Calculations on one impact of a neutral 15 eV Ar atom on reconstructed amorphous Al2O3 with F (θ = 0°, impact point 0.1 Å from the uppermost Al atom, impact parameter 0.84 Å to an F at +1.3 Å and 0.10 Å to an Al at 0 Å relative to the top, T_s = 0 K, depth positive below the highest host atom, negative above) with r²SCAN molecular dynamics (remark: one trajectory, not a mean; a learned potential made the glass) yield a total kinetic energy of the slab atoms after 1.3 fs of 0.00 eV, a total kinetic energy of the slab atoms after 8.9 fs of 0.00 eV, a total kinetic energy of the slab atoms after 16.7 fs of 0.09 eV, a total kinetic energy of the slab atoms after 23.5 fs of 1.72 eV, a total kinetic energy of the slab atoms after 25.5 fs of 2.97 eV and a total kinetic energy of the slab atoms after 37.2 fs of 8.15 eV.
With r²SCAN molecular dynamics, we obtain for one impact of a neutral 15 eV Ar atom on freestanding graphene (normally incident, aimed 1.10 Å from one top-layer C atom and 1.11 Å from another, substrate temperature 0 K, depths relative to the highest substrate atom, negative above it) (remark: one trajectory, not a mean) a total kinetic energy of the slab atoms after 1.3 fs of 0.00 eV, a total kinetic energy of the slab atoms after 9 fs of 0.00 eV, a total kinetic energy of the slab atoms after 16.9 fs of 0.15 eV, a total kinetic energy of the slab atoms after 27.2 fs of 3.00 eV, a total kinetic energy of the slab atoms after 29.7 fs of 4.29 eV and a total kinetic energy of the slab atoms after 63.5 fs of 6.89 eV.